{"compound": "AlN (aluminum nitride)", "system": "Ni-for-Al substitution, charge +1, spin 1, about C3v symmetry, nucleus: N with 4 Al at 1.89 to 1.90 Å, 4.76 Å from the atom with the most spin, mean of 3 alike", "method": "PBEsol on HSE06 geometries", "remark": "may be spin-contaminated", "¹⁴N Fermi contact hyperfine constant [MHz]": 0.06, "¹⁴N dipolar HFCC A_dip (A∥ = A_iso + 2A_dip) [MHz]": -0.14, "CQ(¹⁴N) [MHz]": 0.38, "Voronoi atomic spin population ρ [electrons]": -0.007}